Computed values

With r2SCAN+rVV10, we obtain for Sn2UCl8 in No. 12 a heat of formation of -1.6 eV per atom. Calculations on CuCd3Br8 in C2/m with r2SCAN+rVV10 yield a heat of formation of -0.9 eV per atom. Calculations on MgRuZn2 in P4/mmm with r2SCAN yield a heat of formation of -0.1 eV per atom. With r2SCAN, we obtain for Tc2La2O9 in No. 2 a heat of formation of -2.5 eV per atom. With r2SCAN+U+rVV10, we obtain for VCdRb2Cl6 in No. 225 a heat of formation of -1.8 eV per atom. Calculations on CsPuH2F6 in C2/c with r2SCAN yield a heat of formation of -2.9 eV per atom. Calculations on AgZnIn2 in R-3m with r2SCAN yield a heat of formation of 0.0 eV per atom. With r2SCAN, we obtain for BiNiMg4 in No. 71 a heat of formation of -0.1 eV per atom. Calculations on C8H12ClNO6 in P-1 with r2SCAN+rVV10 yield a heat of formation of -0.3 eV per atom. Calculations on Ba2PdOsO6 in C2/m with r2SCAN yield a heat of formation of -1.9 eV per atom. With r2SCAN+U+rVV10, we obtain for In2MnCl2F2 in No. 12 a heat of formation of -1.8 eV per atom. With r2SCAN, we obtain for MnYB4 in No. 55 a heat of formation of -0.7 eV per atom. With r2SCAN+U, we obtain for VPuKCl6 in No. 163 a heat of formation of -2.1 eV per atom. With r2SCAN+rVV10, we obtain for Ra2IBrF2 in No. 99 a heat of formation of -3.3 eV per atom. Calculations on LuLi3P2 in No. 164 with r2SCAN yield a heat of formation of -1.1 eV per atom. With r2SCAN+rVV10, we obtain for ordered Ta0.25Nb0.75Te2 in No. 187 a heat of formation of -0.5 eV per atom.